We ran r²SCAN on Ga5N4P in R3m and found that its calculated energy gap is 0.0 eV.
When Cu2MnHfS4 in I-42m (+2% biaxial strain in the (010) plane) is calculated with r²SCAN, the calculated energy gap is 1.5 eV.
When C₄O₂S₄ in P2₁/c, No. 14 (pressure: 0.5 GPa) is calculated with HISS, the calculated energy gap is 3.9 eV.
We ran r²SCAN on Ni2CuAl6 in Immm and found that its calculated energy gap is 0.0 eV.
We ran GGA-PBEsol on PbMoO₄ in I4₁/amd, No. 141 (at the lattice parameters of BaMoO₄) and found that its calculated energy gap is 3.3 eV.
When Ba₃Au₂Zn₂P₄ in P3̄m1, No. 164 is calculated with HSE, the calculated energy gap is 0.0 eV.
We ran SCAN0 on SrAl₂P₂ in P6₃/mmc, No. 194 and found that its calculated energy gap is 1.5 eV.
When VTa₂TiN₄ in P3m1, No. 156 is calculated with PBEsol+DMFT, the calculated energy gap is 0.0 eV.
When HfTaGe in P4/nmm (at 7.5 GPa) is calculated with LAK, the calculated energy gap is 0.0 eV.
We ran HSE on B2 MnPd in Pm-3m (-3% biaxial strain in the (111) plane) (remark: not the ground state) and found that its calculated energy gap is 0.0 eV. In the lab, unstrained MnPd (P4/mmm) shows a band gap of 0 eV (metallic, no gap).
We ran HSE on Ba2AuS2Br in R-3m and found that its calculated energy gap is 3.5 eV.
We ran N12 on SnGe₃Se₂Te₂ in R3m, No. 160 (under uniaxial strain of -1.5% in the [11̄00] direction) and found that its calculated energy gap is 0.2 eV.
We ran TPSS on In4AlSb4As in I-4m2 and found that its calculated energy gap is 0.0 eV.
We ran DD-RSH-CAM on CH₂ClI in Pna2₁, No. 33 (pressure: 2 GPa) and found that its calculated energy gap is 5.4 eV.
We ran r2SCANh on Cd₆S₂SeTe₃ in P3m1, No. 156 and found that its calculated energy gap is 1.0 eV.
When ZrCu2Pb in P63/mmc (on the lattice of ZrCu2Sn) is calculated with DFT-LDA, the calculated energy gap is 0.0 eV.